{"formula": "Ni(PF3)4 on Al/Ni-terminated NiAl(110) with 21.9 preadsorbed Ni atoms per nm²", "case": "supercell area of 1.64 nm²", "xc": "rev-vdW-DF2", "remark": "the program warned about an electronic state", "net charge of the adsorbed species by Bader analysis [e]": -0.11, "work function change upon adsorption, ΔΦ [eV]": -0.11, "harmonic ν_max of the adsorbate [cm^-1]": 891}
{"formula": "one Mo atom on free-standing monolayer 1H-TaS2 with one S vacancy in the upper face", "case": "where it lands from above", "xc": "rev-vdW-DF2", "remark": "the same calculation in r2SCAN+rVV10 missed its lab check", "z − z_mid, with z_mid the mid-plane of the sheet [Å]": 1.88}
{"formula": "reaction of adsorbed cyclo[C(C)CHCHCHCH] with adsorbed O to adsorbed cyclo[C(C)CCHCHCH] and OH on Rh(211)", "xc": "r2SCAN+rVV10//rev-vdW-DF2", "remark": "the same calculation in rev-vdW-DF2 missed its lab check; the slab's lower magnetic state isn't used", "Ea relative to separately adsorbed reactants [eV]": 1.37}
{"formula": "Ni substituting for one Si atom at a depth of 1.5 Å in Si-terminated IrSi(011)", "case": "b < a < c setting", "xc": "r2SCAN+rVV10 on rescaled rev-vdW-DF2 geometries", "remark": "the same calculation in rev-vdW-DF2 missed its lab check on pure metals", "substitution energy relative to bulk Si and ferromagnetic bulk Ni [eV]": 2.58, "segregation energy E_seg with respect to the same type of site at a depth of 4.5 Å (negative if this site is favoured) [eV]": -0.35}